Calculated properties

Formula & Space group & System & Method & Result \\
\hline
ZnN₂H₄Se & No. 4 & point defect In(Zn), 1 of 4 replaced & PET-OMat-S (machine-learned potential) & ΔE_sub 0.77 eV \\
η-AuSn4 & Ccce & (110) surface, 11.5 Å film & r²SCAN & electron work function 4.24 eV \\